{"formula": "tetragonal silver chromium protactinium oxide (AgCr2PaO8)", "sg": "I-4m2, no. 119", "xc": "DFT-r2SCAN", "4d-projected electron count per Ag site in the occupied bands": 9.8, "VBM-referenced center of mass of the occupied Ag 4d partial DOS [eV]": -2.18, "3d-projected electron count per Cr site in the occupied bands": 3.9, "VBM-referenced center of mass of the occupied Cr 3d partial DOS [eV]": -4.95, "6d-projected electron count per Pa site in the occupied bands": 1.6, "VBM-referenced center of mass of the occupied Pa 6d partial DOS [eV]": -5.20}
{"formula": "Ba2GaAsTe5", "sg": "Cmc21", "xc": "r²SCAN+rVV10", "5p-projected electron count per Ba site in the occupied bands": 6.0, "VBM-referenced center of mass of the occupied Ba 5p partial DOS [eV]": -12.93, "4s-projected electron count per Ga site in the occupied bands": 1.2, "VBM-referenced center of mass of the occupied Ga 4s partial DOS [eV]": -6.62, "4p-projected electron count per Ga site in the occupied bands": 1.9, "VBM-referenced center of mass of the occupied Ga 4p partial DOS [eV]": -4.50}
{"formula": "Y4CTeSe2", "sg": "P2/m", "xc": "DFT-r2SCAN", "4d-projected electron count per Y site in the occupied bands": 2.0, "2p-projected electron count per C site in the occupied bands": 3.4, "carbon 2p band centre (filled states only, Fermi level at zero) [eV]": -2.24, "5s-projected electron count per Te site in the occupied bands": 1.6, "tellurium 5s band centre (filled states only, Fermi level at zero) [eV]": -12.69, "5p-projected electron count per Te site in the occupied bands": 4.5}
{"formula": "trigonal lithium uranium ruthenium oxide (LiURuO6)", "sg": "P-31c, no. 163", "xc": "DFT-r2SCAN", "6d-projected electron count per U site in the occupied bands": 1.6, "VBM-referenced center of mass of the occupied U 6d partial DOS [eV]": -3.90, "5f-projected electron count per U site in the occupied bands": 2.4, "VBM-referenced center of mass of the occupied U 5f partial DOS [eV]": -2.40, "4d-projected electron count per Ru site in the occupied bands": 5.5, "VBM-referenced center of mass of the occupied Ru 4d partial DOS [eV]": -4.20}
{"formula": "orthorhombic intermetallic ScZr5Al6", "sg": "Immm, no. 71", "xc": "DFT-r2SCAN", "3d-projected electron count per Sc site in the occupied bands": 1.9, "scandium 3d band centre (filled states only, Fermi level at zero) [eV]": -1.66, "4d-projected electron count per Zr site in the occupied bands": 3.2, "zirconium 4d band centre (filled states only, Fermi level at zero) [eV]": -1.74, "3p-projected electron count per Al site in the occupied bands": 2.3, "aluminum 3p band centre (filled states only, Fermi level at zero) [eV]": -2.63}
{"formula": "Na2TlPSe4", "sg": "P-421c", "xc": "r²SCAN+rVV10", "6s-projected electron count per Tl site in the occupied bands": 1.9, "VBM-referenced center of mass of the occupied Tl 6s partial DOS [eV]": -4.25, "6p-projected electron count per Tl site in the occupied bands": 1.1, "3p-projected electron count per P site in the occupied bands": 2.9, "4p-projected electron count per Se site in the occupied bands": 4.6, "VBM-referenced center of mass of the occupied Se 4p partial DOS [eV]": -2.01}
{"formula": "rhombohedral cesium silver indium chloride (CsAgIn2Cl8)", "sg": "R-3, no. 148", "xc": "r²SCAN+rVV10", "5p-projected electron count per Cs site in the occupied bands": 6.0, "VBM-referenced center of mass of the occupied Cs 5p partial DOS [eV]": -6.78, "4d-projected electron count per Ag site in the occupied bands": 9.9, "VBM-referenced center of mass of the occupied Ag 4d partial DOS [eV]": -1.32, "5s-projected electron count per In site in the occupied bands": 0.8, "VBM-referenced center of mass of the occupied In 5s partial DOS [eV]": -6.99}
{"formula": "orthorhombic Ti2BC", "sg": "Cmcm, no. 63", "xc": "DFT-r2SCAN", "3d-projected electron count per Ti site in the occupied bands": 2.8, "titanium 3d band centre (filled states only, Fermi level at zero) [eV]": -2.56, "2p-projected electron count per B site in the occupied bands": 2.7, "2p-projected electron count per C site in the occupied bands": 3.4, "carbon 2p band centre (filled states only, Fermi level at zero) [eV]": -3.13}